Simulation summary

| Formula | Space group | System | Functional | Result |
|---|---|---|---|---|
| GaBP2 | No. 156 | Mg on the Ga site, substituted fraction x = 1/9 | PBEsol | ΔE_sub 0.60 eV |
| H2CdO2 | P-3m1 | sheet, 1 layer | HSE06@PBE | IP 5.78 eV |